{"compound": "Sr2PtZn", "space_group": "P2_1/m, No. 11", "system": "(100) surface plane, 11.5 Å thick film", "method": "HSE12", "remark": "doubtful", "density of states within about 0.2 eV of the Fermi level [states/eV per atom]": 0.349}
{"compound": "CsIF", "space_group": "I4/mmm, No. 139", "system": "(110) surface plane, 6.2 Å thick film", "method": "PBEsol", "ionization energy [eV]": 5.2}
{"compound": "BaSr3Cu2", "space_group": "C2/m, No. 12", "system": "(110) surface plane, 4.2 Å thick film", "method": "HSE06", "work function [eV]": 2.5}
{"compound": "Ta3W4Mo", "space_group": "P4/mmm", "system": "(110) surface, 6.8 Å film", "method": "HSE06", "work function [eV]": 4.9}
{"compound": "zirconium tetrafluoride", "system": "neutral point defect Vac_Zr in a sheet, 40-atom host supercell", "method": "r2SCAN", "net spin moment of the cell [μB]": 4, "largest spin moment on one atom [μB]": 0.478}
{"compound": "Co4Fe3Ni", "space_group": "P-6m2", "method": "PBEsol", "density [g/cm³]": 9.013, "mean distance to the nearest neighbour [Å]": 2.458, "lattice constant a [Å]": 4.930, "lattice constant c [Å]": 4.043, "mean distance from Ni to its 12 nearest neighbours [Å]": 2.468, "mean distance from Fe to its 12 nearest neighbours [Å]": 2.469}
{"compound": "MgPtNiAl", "space_group": "F-43m, No. 216", "system": "(110) surface plane, 12.8 Å thick film", "method": "r2SCAN+rVV10", "density of states within about 0.2 eV of the Fermi level [states/eV per atom]": 0.487}
{"compound": "germanium dioxide", "space_group": "Pna2_1, No. 33", "system": "(010) surface plane, 7.2 Å thick film", "method": "BEEF-vdW", "ionization energy [eV]": 8.2}
{"compound": "ScZr4", "space_group": "C2/m, No. 12", "system": "neutral point defect Zr_i, supercell size: 30 atoms, chemical potential limit: Sc-rich", "method": "MACE-MPA-0 (machine-learned potential)", "formation energy [eV]": 2.6}
{"compound": "Ga4AlAsSb4", "space_group": "Cm, No. 8", "method": "HISS", "computed band gap [eV]": 1.2}
{"compound": "Hf3Ta3Zr2V", "space_group": "R3", "method": "vdW-DF3-opt1", "density of states within about 0.4 eV of the Fermi level [states/eV per atom]": 1.299}
{"compound": "MnNiSn", "space_group": "F-43m, No. 216", "method": "PBEsol", "lowest optical phonon at the zone centre (negative if imaginary) [cm⁻¹]": 185.6}
{"compound": "Ca2PdAu", "system": "(110) film, about 10 Å thick, with Ba for the outermost Ca", "method": "r2SCAN", "density of states within about 0.2 eV of the Fermi level [states/eV per atom]": 0.573}
{"compound": "angelellite (Fe4As2O11)", "system": "neutral point defect Vac_Fe (site 2 of 2), 34 atoms per supercell, pure elements as reference", "method": "HSE06", "remark": "not the ground state", "formation energy [eV]": 8.8}
{"compound": "YSc3Al2N6", "space_group": "P2/m, No. 10", "system": "neutral point defect Vac_Al, 24-atom host supercell", "method": "PBEsol+SOC", "remark": "doubtful: the moment doesn't fit the electron count, so bands are partly filled on this k-mesh", "net spin moment of the cell [μB]": 1.721, "largest spin moment on one atom [μB]": 0.323, "largest orbital moment on one atom, in size [μB]": 0.001}
{"compound": "CsPdBr3", "space_group": "C2/m, No. 12", "system": "(010) surface plane, 16.1 Å thick film", "method": "HSE12+SOC", "computed smallest direct gap [eV]": 3.214}
{"compound": "CrRh4", "space_group": "I4/m, No. 87", "method": "BLYP", "magnetic moment [μB per atom]": 0.3}
{"compound": "Mg4Au3In", "space_group": "R-3m, No. 166", "method": "PET-OMat-S (machine-learned potential)", "elastic constant C44 [GPa]": 17.81, "Poisson's ratio (Hill average)": 0.358}
{"compound": "Sb2STe2", "space_group": "P-1, No. 2", "system": "neutral point defect S_Sb (next to 2 S and 4 Te), 30-atom host supercell", "method": "r2SCAN+D3(BJ)", "mean outward shift of the defect site's first shell of neighbours [Å]": 0.024, "largest shift of a host atom [Å]": 0.414}
{"compound": "La4SnSbSe2", "space_group": "P2/m, No. 10", "system": "neutral point defect Sb_Se (site 1 of 2), 32 atoms per supercell, pure elements as reference", "method": "SevenNet-l3i5 (machine-learned potential)", "formation energy [eV]": 1.7}
{"compound": "CrAu12In3", "space_group": "P4/mmm, No. 123", "system": "neutral point defect O_i, 32-atom host supercell", "method": "r2SCAN+rVV10", "density of states within about 0.4 eV of the Fermi level [states/eV per atom]": 0.329, "spin polarisation near the Fermi level [%]": -0.26, "net spin moment of the cell [μB]": 8.627, "largest spin moment on one atom [μB]": 3.959}
{"compound": "MgCu2SiSSe3", "space_group": "Cm, No. 8", "system": "(010) surface plane, 11.9 Å thick film", "method": "HSE12", "computed band gap [eV]": 3.0}
{"compound": "cubic potassium bismuthide", "system": "point defect Se_Bi, 1 in every 8 substituted", "method": "MACE-MPA-0 (machine-learned potential)", "substitution energy [eV]": -1.2}
{"compound": "EuGa4", "space_group": "I4/mmm, No. 139", "system": "(100) surface plane, 8.6 Å thick film", "method": "HISS", "remark": "doubtful: it includes the strain energy of another functional's geometry", "surface energy [J/m²]": 0.8}
{"compound": "TiCoGe", "space_group": "Pnma, No. 62", "system": "point defect Ga_Ge, 1 in every 8 substituted", "method": "rev-vdW-DF2", "density of states within about 0.4 eV of the Fermi level [states/eV per atom]": 0.757}
{"compound": "MoRu3Al2", "space_group": "P4/mmm", "method": "r2SCAN", "formation energy [eV per atom]": -0.5}
{"compound": "gamma′-Cu3Al", "system": "point defect Na_Al, 12.5% Na doping", "method": "r2SCAN", "lattice constant a [Å]": 4.207, "lattice constant b [Å]": 5.168, "lattice constant c [Å]": 4.499, "mean distance from the doped site to its 12 nearest neighbours [Å]": 2.660, "change in volume per atom [%]": 1.538}
{"compound": "magnesium acetylide", "space_group": "P4_2/mnm, No. 136", "system": "point defect Ge_Mg, 1 in every 16 substituted", "method": "HSE06", "substitution energy [eV]": 4.4}
{"compound": "CuGa5O8", "space_group": "F-43m, No. 216", "system": "point defect Cl_O (next to 4 Ga), 1 in every 16 substituted", "method": "r2SCAN+D4", "density of states within about 0.4 eV of the Fermi level [states/eV per atom]": 0.107, "net spin moment of the cell [μB]": 0.000, "largest spin moment on one atom [μB]": 0.000}
{"compound": "SrMg2Y", "space_group": "P4/mmm, No. 123", "system": "(110) surface plane, 5.6 Å thick film", "method": "r2SCAN+SOC", "density of states within about 0.2 eV of the Fermi level [states/eV per atom]": 0.927}
{"compound": "TaMo3C2N2", "space_group": "P-6m2, No. 187", "system": "point defect B_C, 1 in every 8 substituted", "method": "PBEsol", "substitution energy [eV]": 0.3}
{"compound": "Al3GaS2Se4", "space_group": "P1, No. 1", "method": "PBEsol", "remark": "doubtful: it relaxed to a cell whose proportions differ from the given one's by over 8%", "formation energy [eV per atom]": -0.8}